- K4H3F(100) surface [I4/mmm], 13.7 Å film: rMS-RPBEl electron affinity 0.6 eV